rhombohedral Hf5S8 (R-3m), substitutional Cl impurity at the S site (3-fold site), 1 in 16 by PBEsol → density of states within about 0.4 eV of the Fermi level 0.342 states/eV per atom
rhombohedral Zr2Sc3N4 (10-11) surface (R-3m), 8.3 Å film by r2SCAN → density of states within about 0.2 eV of the Fermi level 0.569 states/eV per atom
tetragonal AuZr3 (P4/mmm) by MS-B86bl (remark: doubtful: it includes the strain energy of another functional's geometry) → formation energy -0.36 eV/atom
Cd4HgS3Se2 (Imm2) by TM → mean electron effective mass 0.08 m_e
cubic GaCoSc2 (Fm-3m), neutral Sc-on-Ga antisite defect, 32-atom cell by r2SCAN (remark: not the ground state) → spin polarisation near the Fermi level -6.07 %, net spin moment of the cell 6.511 μB, largest spin moment on one atom 1.647 μB
orthorhombic Hg3ZnSSeTe2 (Fmm2) by Stillinger-Weber (force field) → volume 28.5 Å³/atom
tetragonal In3Pd4CaSr2 (P-4m2), neutral Pd vacancy (site 2 of 3), 30-atom cell by PBEsol (remark: doubtful: it relaxed to a cell whose proportions differ from the given one's by over 8%) → density of states within about 0.4 eV of the Fermi level 0.549 states/eV per atom
ScHf2N3 (P-3m1), (10-10) surface, 13.7 Å film by r²SCAN+SOC (remark: doubtful: it includes the strain energy of another functional's geometry) → surface energy 3.06 J/m2
orthorhombic AlAg3Ba4 (Pmm2) by PBEsol → volume 34.6 Å³/atom
AgBS2 (C2/c), (001) surface, 9.2 Å film by HSE06 → ionization energy 6.81 eV
NiAu5Cu6 (Cmmm), (010) surface, 11.7 Å film by r2SCAN → mean distance to the nearest neighbour 2.588 Å, distance between the film's outermost nuclei 9.908 Å, shortest distance between two atoms 2.511 Å
monoclinic Ag2K3RbSb2 (Pm), neutral K vacancy (site 3 of 3), 32-atom cell, from the pure elements by SevenNet-0 (machine-learned potential) → formation energy 0.95 eV
rhombohedral HgCaBr2 (11-20) surface (R-3m), 6.2 Å film by LDA → electron affinity 2.59 eV
hexagonal Fe6SiGe2 (P-62m) by TASK → density of states within about 0.4 eV of the Fermi level 0.494 states/eV per atom, spin polarisation near the Fermi level -51.16 %, largest spin moment on one atom 2.660 μB
AgCu2Al4 (R-3m), Zn substituting for Al (next to 12 Al), 1 in 16 by r2SCAN → lattice constant a 2.785 Å, lattice constant c 46.14 Å, mean distance from the doped site to its 12 nearest neighbours 2.809 Å, change in volume per atom -0.241 %
Fe2Te3Se (Pm), Mn substituting for Fe (next to 2 Se and 4 Te), 1 in 8 by mBEEF (remark: doubtful: the moment doesn't fit the electron count, so bands are partly filled on this k-mesh) → net spin moment of the cell 6.596 μB, largest spin moment on one atom 3.111 μB
tetragonal PbSr3Te4 (110) surface (P4/mmm), 13.1 Å film by vdW-DF2 (remark: doubtful: it includes the strain energy of another functional's geometry) → surface energy 0.32 J/m2
rhombohedral ordered MgSe0.5Te0.5 (11-20) surface (R-3m), 12.1 Å film by HISS → calculated smallest direct gap 1.934 eV
tetragonal GaP (100) surface (P42/mnm), 13.3 Å film by r2SCAN → ionization energy 5.61 eV; vs experiment: GaP (F-43m): ionisation energy 5.65 eV ((100) face, cleaned and annealed surface, UV photoemission)
CsScS2 (R3m) by HSE06 → calculated widest gap near the Fermi level 2.749 eV, calculated gap between filled and empty levels 2.749 eV
monoclinic GaInSe3 (P21/m), freestanding sheet, 3 layers by rVV10 (remark: doubtful) → electron affinity 4.56 eV
InGeI3 (Cmcm), neutral I vacancy (site 2 of 2), 30-atom cell by AM05 (remark: doubtful: the moment doesn't fit the electron count, so bands are partly filled on this k-mesh) → net spin moment of the cell 0.500 μB, largest spin moment on one atom 0.032 μB
Cu6Pd2Sn3 (C2/m) by LDA → density of states within about 0.4 eV of the Fermi level 0.296 states/eV per atom
AlVO4 (P2/c) by DD-RSH-CAM → calculated widest gap near the Fermi level 3.847 eV, calculated gap between filled and empty levels 3.847 eV